La3As2Bi (No. 164) was studied in PBEsol+U+SOC, where its density of states within about 0.2 eV of the Fermi energy equals 0.248 states/eV per atom.
Within DFT-LDA, CaMg6La (No. 187) is found to have a density of states within about 0.2 eV of the Fermi energy of 0.815 states/eV per atom.
TiNb2C2 (No. 71) was studied in BEEF-vdW, where its density of states within about 0.2 eV of the Fermi energy equals 0.513 states/eV per atom.
Within revTPSS, CaIrRuSi2 (I-4m2) (on the lattice of CaIrRuGe2) is found to have a density of states within about 0.2 eV of the Fermi energy of 0.497 states/eV per atom.
Within DFT-LDA, Nb5Pd (Cmmm) (-1% biaxial strain in the (010) plane) is found to have a density of states within about 0.2 eV of the Fermi energy of 0.890 states/eV per atom.
Sc3PdC (No. 140) was studied in HSE06 hybrid DFT, where its density of states within about 0.2 eV of the Fermi energy equals 0.721 states/eV per atom.
PdCuO2 (C2/m) (on the lattice of PdAgO2) was studied in GGA-PBEsol, where its density of states within about 0.2 eV of the Fermi energy equals 0.306 states/eV per atom.
ordered TaIn0.5Al0.5 (No. 119) (lattice fixed to that of Zr2InAl) was studied in SCAN, where its density of states within about 0.2 eV of the Fermi energy equals 0.793 states/eV per atom and its mean magnitude of the group velocity on the Fermi surface equals 3.739 10⁵ m/s.
BaAs3 (No. 12) (ε_biax = -0.8% in the (001) plane) was studied in r2SCAN+SOC, where its density of states within about 0.2 eV of the Fermi energy equals 0.062 states/eV per atom.
ScPt6Al (No. 123) was studied in GGA-PBEsol, where its density of states within about 0.2 eV of the Fermi energy equals 0.629 states/eV per atom, its shear modulus (VRH average) equals 98.31 GPa, its E_Hill equals 259.5 GPa, its single-crystal elastic constant C11 equals 332.0 GPa, its single-crystal elastic constant C12 equals 192.3 GPa and its single-crystal elastic constant C13 equals 193.6 GPa.
Within r2SCAN meta-GGA, Au2In (No. 227) (remark: doubtful) is found to have a density of states within about 0.2 eV of the Fermi energy of 0.429 states/eV per atom.
Cd3Zn2Al (No. 65) was studied in GGA-PBEsol, where its density of states within about 0.2 eV of the Fermi energy equals 0.294 states/eV per atom.
Within GGA-PBEsol, LaBiTiAlO6 (No. 146) is found to have a density of states within about 0.2 eV of the Fermi energy of 0.433 states/eV per atom, a spin polarization P close to the Fermi level of 50.01 % and a maximum local spin moment of 0.301 Bohr magnetons.
Within WC, LaCuNiP2 (No. 119) is found to have a density of states within about 0.2 eV of the Fermi energy of 0.472 states/eV per atom.
Within PBEsol+SOC, LaYPd4Al2 (No. 187) is found to have a density of states within about 0.2 eV of the Fermi energy of 0.536 states/eV per atom.
HfRuN2 (Pmma) was studied in mBEEF, where its density of states within about 0.2 eV of the Fermi energy equals 0.387 states/eV per atom.
LuLaC2 (No. 166) was studied in WC, where its density of states within about 0.2 eV of the Fermi energy equals 1.257 states/eV per atom.
Within HSE06 hybrid DFT, Er2SbO2 (I4/mmm) is found to have a density of states within about 0.2 eV of the Fermi energy of 0.107 states/eV per atom, a spin polarization P close to the Fermi level of 0.00 % and a maximum local spin moment of 2.966 Bohr magnetons.
Within DFT-LDA, Co4Zn (No. 87) (at 4 GPa) is found to have a density of states within about 0.2 eV of the Fermi energy of 1.297 states/eV per atom, a spin polarization P close to the Fermi level of -65.82 % and a maximum local spin moment of 1.411 Bohr magnetons.
CuSiAsSe (R3m) was studied in GGA-PBEsol, where its density of states within about 0.2 eV of the Fermi energy equals 0.121 states/eV per atom.
Within OFR2, Zr2InN (No. 166) is found to have a density of states within about 0.2 eV of the Fermi energy of 0.437 states/eV per atom and a mean magnitude of the group velocity on the Fermi surface of 3.768 10⁵ m/s.
Within AM05, Ca2InGaN2 (P4mm) (at 9 GPa) is found to have a density of states within about 0.2 eV of the Fermi energy of 0.135 states/eV per atom.
Within optB86b-vdW, PdTeSe (No. 156) is found to have a density of states within about 0.2 eV of the Fermi energy of 0.451 states/eV per atom and a mean magnitude of the group velocity on the Fermi surface of 6.141 10⁵ m/s.
Lu3InS (No. 221) was studied in LAK, where its density of states within about 0.2 eV of the Fermi energy equals 0.483 states/eV per atom.